DFT results

We ran r2SCAN + T-matrix and Boltzmann transport on a Be(C) center in 3C-silicon carbide (charge +4, Be relaxed off the site, like an interstitial beside a vacancy, no free-carrier scattering, 1e20 defects/cm³) (remark: this method missed its lab check on dopants that give free carriers; the defect's scattering is probably a little low; may not be converged in the phonon mesh) and found that its κL at 200 K is 349 W m-1 K-1, its κL at 400 K is 178 W m-1 K-1 and its κL at 600 K is 125 W m-1 K-1.